{"formula": "α-cristobalite SiO2(101) with 4.9 single silanols per nm²", "case": "O atom (in C4H12NO3Si; bonded to H and O; accepting an H bond from O, donating an H bond to O) of the adsorbed product of the step O-SiH2(NHtBu)* + O3 → O-SiH(NHtBu)(OOOH)* (earlier: SiH2(NHtBu)2 binds at O-H and loses NHtBu as tBuNH2), coverage 0.61 per nm²", "xc": "HSE06 ΔSCF on r2SCAN+rVV10 geometries", "remark": "not checked against measurements; the product may have lower forms; less sure, as electrons probably drifted into a level that the hole pulls down", "O 1s binding energy shift relative to O bonded to O in gas-phase O3 [eV]": -2.17}
{"formula": "Ga-Zn-O in the amorphous phase (Ga:Zn at. ratio 2:1)", "case": "O atom (neighbours Ga at 1.90 Å (which has 4 O), Ga at 1.90 Å (4 O), Ga at 1.95 Å (4 O); 2.37 Å from the defect) at an O vacancy (charge +2; the missing O was bonded to 2 Ga and 2 Zn; nearest metals Ga at 2.2 Å, Zn at 2.4 Å, Ga at 2.4 Å, Zn at 2.7 Å and Zn at 2.8 Å)", "xc": "r²SCAN", "remark": "such values missed their lab check; a learned potential made the glass", "¹⁷O quadrupolar coupling constant C_Q [MHz]": 7.31, "asymmetry η_Q of the quadrupole coupling tensor": 0.28}
{"formula": "initially bare amorphous HfO2, then with 0.8 HF per nm² added", "case": "recoil ejection of HfF from the surface, one run with HfF recoiling as a unit at an initial 27.29 eV along the outward normal, bound to the surface by 5 Hf–O bonds, its Hf starting 2.00 Å below the uppermost atom, 1.19 nm² supercell at 0 K", "xc": "r2SCAN molecular dynamics", "remark": "a learned potential made the glass", "potential energy change ΔV at 91.3 fs along the trajectory [eV]": 12.43, "potential energy change ΔV at 110.8 fs along the trajectory [eV]": 13.41, "potential energy change ΔV at 128.8 fs along the trajectory [eV]": 14.55, "potential energy change ΔV at 149.8 fs along the trajectory [eV]": 15.30, "potential energy change ΔV at 170.8 fs along the trajectory [eV]": 16.13, "potential energy change ΔV at 194.8 fs along the trajectory [eV]": 16.35}
{"formula": "Zn-substituted GaSb (F-43m, Ga-site dopant fraction 6.25%, dopant concentration 1.1×10²¹ cm⁻³)", "case": "neutral dopants in a periodic supercell, lattice constants fixed at the undoped r2SCAN+rVV10 values, without SOC", "xc": "r²SCAN", "remark": "not checked against measurements", "rigid-band Fermi energy measured downward from the valence band edge of the dopant-free host at matched hole density [eV]": 0.388, "rigid-band density of states at the Fermi level of the undoped host at the same hole concentration [per eV per cm³]": 4.8e+21}
{"formula": "the gas-phase protolysis Al(CH3)2Cl + HBr → Al(CH3)BrCl + CH4", "xc": "CCSD(T)//ωB97X-D3(BJ)", "remark": "the same calculation in ωB97M-V missed its lab check on activation energies; its basis overbinds saddles with such heavy atoms, so the barrier is probably too low", "ΔH‡ (298 K, singlet path, vs. separated reactants) [kJ mol⁻¹]": 11.2}
{"formula": "the reaction Ru(CH2CHCHCH2)(CO)3* → Ru(CH2CHCHCH2)(CO)2* + CO* on Ru(0001) precovered with 7.5 NH per nm²", "case": "1.59 nm² cell", "xc": "harmonic transition-state theory on r2SCAN+rVV10//rev-vdW-DF2", "remark": "the same calculation in rev-vdW-DF2 missed its lab check on clean surfaces' barriers; a ligand is bound by another atom than usual; the layer has a lower arrangement that the search missed; may be too fast, as any rise to the separated fragments isn't counted", "log10 of the forward rate constant in s⁻¹ at 200 °C": 11.6, "log10 of the forward rate constant in s⁻¹ at 300 °C": 11.9, "log10 of the forward rate constant in s⁻¹ at 400 °C": 12.1}
{"formula": "Si(100)-(2×1), with one H on each dimer atom", "case": "band of the bend of SiH bonded to three Si (the higher in wavenumber of 2 such; one mode per cell) at the reacting site after the step Si-H* + Ir(acac)3 → Si-Ir(acac)2* + Hacac, 1.2 nm² cell", "xc": "r2SCAN+rVV10", "remark": "the product may have lower forms", "wave number (harmonic) [cm^-1]": 683, "harmonic band position after H → D exchange [cm^-1]": 500}
{"formula": "GeClF3 + HF → GeF4 + HCl (gas-phase protonolysis)", "xc": "ωB97X-D3(BJ)", "ΔS_r(T = 298 K, P = 1 bar) [J/(mol K)]": -9.6, "zero-point vibrational energy contribution to the heat of reaction [kJ mol⁻¹]": -3.9}
{"formula": "clean platinum (111) surface", "case": "ordered monolayer of the phosphonic acid C6H2F5O3P (R-PO(OH)2 → RPO3H* + ½ H2, R = pentafluorophenyl), 3.75 molecules/nm², 2 per cell", "xc": "rev-vdW-DF2", "remark": "this kind of calculation missed its lab check; such changes were mostly too negative; includes a rearrangement of the surface", "work function difference (coated minus uncoated) [eV]": -0.49}
{"formula": "protolytic cleavage of a ligand from ZrCl4 by HN(CH3)2 yielding Zr(N(CH3)2)Cl3 and HCl in the gas phase", "xc": "PW6B95-D3(BJ)//ωB97X-D3(BJ)", "remark": "the same calculation in ωB97M-V missed its lab check on transition metals' reaction enthalpies", "Δ_rH(298 K) [kJ mol⁻¹]": 59.2}
{"formula": "monoclinic zirconium(IV) oxide", "case": "oxygen-site arsenic (AsO), O sublattice position coordinated by 4 Zr atoms, mean separation 2.21 Å, total spin magnetization 1 μB (charge state +4), 0 μB (charge state +3)", "xc": "r²SCAN", "remark": "it has rearranged away from the named sites; one charge is never the lowest (negative U); such energies were too low in their lab check", "vertical emission energy for radiative electron capture at charge state +4 [eV]": 2.38, "vertical photoionization energy for electron emission from charge state +3 [eV]": 3.96}
{"formula": "MoSSe bilayer (SeMoS/SMoSe from the bottom) at the half-way registry between AbA BcB and AbA CaC", "case": "vertical pressure P_z = 1 GPa, site labels in bottom-up order, uppercase anions", "xc": "LDA", "remark": "not checked against measurements", "relative stacking enthalpy (AbA BcB set to zero) [meV per unit cell]": 28.69, "interlayer gap Δz between the interfacial atomic planes [Å]": 2.873}